r²SCAN gives TaNbVW (space group F-43m) a magnetic moment of 0.00 μB/atom.

r²SCAN predicts that Zr2CuAu (space group P4mm, tetragonal) has an electronic density of states at the Fermi level N(E_F) of 0.54 per eV per atom.

r²SCAN gives Cu15Ta3Nb2S20 (space group P-42m) an average volume of copper atoms by Bader partitioning of 14.2 Å³, an average volume of tantalum atoms by Bader partitioning of 12.9 Å³, an average volume of niobium atoms by Bader partitioning of 12.7 Å³ and an average volume of sulfur atoms by Bader partitioning of 27.5 Å³.

r²SCAN gives Mg2WB6 (space group P6/mmm, hexagonal) a closest B–B contact distance of 1.74 Å, a W–B nearest-neighbor distance of 2.41 Å and a Mg–B nearest-neighbor distance of 2.43 Å.